Computed values

r²SCAN+rVV10 run on H-Ge(110) surface with each top Ge atom singly terminated, etch step (*Ge)(*GeH)2Ge(CH3) + HCl(g) → (*Ge)(*GeH)GeCl(CH3) + *GeH2 (HCl breaking the Ge-Ge chain bond), 1.36 nm² cell finished: Ge-Cl distance at the transition state (a bond that the reaction forms) = 3.19 Å, Ge-H distance at the transition state (a bond that the reaction forms) = 1.66 Å, chlorine–hydrogen separation in the transition state for the bond that breaks = 2.23 Å, TS bond distance of the Ge–Ge bond cleaved in the reaction = 3.09 Å, lower bound on the wavenumber of the unstable (imaginary) mode at the TS = 235 1/cm